DFT results

We ran r2SCAN meta-GGA on Rb2ZrSnTe4 in C2/c and found that its electronic contribution to the dielectric constant is 7.34.

When ordered KIn0.5Al0.5F4 in P1, no. 1 is calculated with r2SCAN meta-GGA, the electronic contribution to the dielectric constant is 1.95, the frequency of the lowest-lying optic mode at the zone centre is 34 cm^-1, the highest phonon frequency at Γ with the non-analytical term correction is 714 cm^-1 and the mean infrared-active phonon frequency is 126 cm^-1.

We ran r2SCAN meta-GGA on Li2Pb2Te3 in R-3m and found that its electronic contribution to the dielectric constant is 11.53, its frequency of the lowest-lying optic mode at the zone centre is 39 cm^-1, its highest phonon frequency at Γ with the non-analytical term correction is 324 cm^-1 and its mean infrared-active phonon frequency is 43 cm^-1.

We ran r2SCAN meta-GGA on F2K in C2/m, no. 12 and found that its electronic contribution to the dielectric constant is 2.53.